Calculations on orthorhombic YCoGa [No. 62] with DFT (r2SCAN) yield a D(E$_{F}$) of 0.591 per eV per atom.